Compound & Symmetry & Case & Functional & r$_{min}$(Ar–N), charge state q = +2 [angstrom] & r$_{min}$(Ar–B), charge state q = +1 [angstrom] & r$_{min}$(Ar–B), charge state q = 0 [angstrom] & r$_{min}$(Ar–B), charge state q = -2 [angstrom] \\
\hline
boron nitride & F$\bar{4}$3m & Ar$_{i}$ defect & DFT-r2SCAN & 1.69 & 1.57 & 1.48 & 1.57 \\